Computed values

single Ir adatom on the Ru(10-10) surface; r²SCAN+rVV10 (remark: this method missed its lab check on barriers; the slab's magnetism may be an artefact); lowest hopping diffusion barrier 0.611 eV; Ed (hopping, second easiest direction) 1.377 eV; exchange diffusion barrier with a surface atom 1.771 eV
a single N adatom on Co(0001); r²SCAN+rVV10 (remark: this method missed its lab check on barriers); lowest hopping diffusion barrier 0.265 eV
isolated Cu adatom on W(110) whose top layer contains Ni at a fraction of 1/4; r²SCAN+rVV10 (remark: not checked against measurements; the added element's arrangement is assumed); lowest hopping diffusion barrier 0.561 eV
a single B adatom on bare θ-TaN(0001), ending in Ta; r²SCAN+rVV10 (remark: this method missed its lab check on barriers; the program warned about an electronic state; the slab's magnetism may be an artefact); lowest hopping diffusion barrier 0.779 eV
single Au adatom on the Cu(111) surface; DFT-PBEsol (remark: the same calculation in r2SCAN+rVV10 missed its lab check on barriers); lowest hopping diffusion barrier 0.063 eV
single Fe atom adsorbed on Si(111) with a monolayer of H (one atop each top-layer Si atom); DFT-PBEsol (remark: the same calculation in r2SCAN+rVV10 missed its lab check on barriers; the adatom is metastable, as it's lower once it enters or rearranges the surface; it lies within the top layers, so is no ordinary adatom); lowest hopping diffusion barrier 0.951 eV
a single Ir adatom on bare InP(110); HSE06//r²SCAN+rVV10 (remark: the same calculation in r2SCAN+rVV10 missed its lab check on barriers; the adatom is metastable, as it's lower once it enters or rearranges the surface; it may sink or react before it hops; it lies within the top layers, so is no ordinary adatom); lowest hopping diffusion barrier 1.473 eV; Ed (hopping, second easiest direction) 1.481 eV
one Ru atom adsorbed on the Ir(111) slab with an applied equibiaxial tensile strain of 1.5%; r²SCAN+rVV10 (remark: not checked against measurements; functionals disagree on its spin); lowest hopping diffusion barrier 0.295 eV
a single Si adatom on Ti(0001); RPBE (remark: the same calculation in r2SCAN+rVV10 missed its lab check on barriers); lowest hopping diffusion barrier 0.107 eV
single Mn atom adsorbed on the pristine β-Mo2N(001) surface; rev-vdW-DF2 (remark: the same calculation in r2SCAN+rVV10 missed its lab check on barriers); lowest hopping diffusion barrier 0.580 eV
single Ru adatom on a pseudomorphic Ru overlayer one atomic layer thick on Rh(111); DFT-PBEsol (remark: not checked against measurements; functionals disagree on its spin; the added element's arrangement is assumed); lowest hopping diffusion barrier 0.500 eV
single W adatom on the Pd(111) surface; RPBE (remark: the same calculation in r2SCAN+rVV10 missed its lab check on barriers; the program warned about an electronic state; the slab's magnetism may be an artefact); lowest hopping diffusion barrier 0.102 eV
a single Ti adatom on bare TiN(100); RPBE (remark: the same calculation in r2SCAN+rVV10 missed its lab check on barriers; the program warned about an electronic state); lowest hopping diffusion barrier 0.289 eV
W/AlN(10-10) (single adatom, bare surface); HSE06//r²SCAN+rVV10 (remark: the same calculation in r2SCAN+rVV10 missed its lab check on barriers; assumes that the spin changes freely along the path); lowest hopping diffusion barrier 0.295 eV
isolated Cu atom on a single MoSe2 layer; rev-vdW-DF2 (remark: the same calculation in r2SCAN+rVV10 missed its lab check on barriers); lowest hopping diffusion barrier 0.206 eV
isolated Mo adatom on Ta(110) whose top layer contains Zn at a fraction of 1/4; DFT-PBEsol (remark: not checked against measurements; the added element's arrangement is assumed); lowest hopping diffusion barrier 1.257 eV; exchange diffusion barrier with a surface atom 1.005 eV
single Mo adatom on the Ag(100) surface; r²SCAN+rVV10 (remark: this method missed its lab check on barriers); lowest hopping diffusion barrier 0.452 eV; exchange diffusion barrier with a surface atom 0.662 eV
a single Mo adatom on Mo(110) with Co in a quarter of its top layer; RPBE (remark: not checked against measurements; the added element's arrangement is assumed); lowest hopping diffusion barrier 0.893 eV; exchange diffusion barrier with a surface atom 1.020 eV
a single Nb adatom on graphene; rev-vdW-DF2 (remark: the same calculation in r2SCAN+rVV10 missed its lab check on barriers; assumes that the spin changes freely along the path; functionals disagree on its spin); lowest hopping diffusion barrier 0.361 eV
a single Ru adatom on bare α-Al2O3(0001); DFT-PBEsol (remark: the same calculation in r2SCAN+rVV10 missed its lab check on barriers; functionals disagree on its spin); lowest hopping diffusion barrier 0.513 eV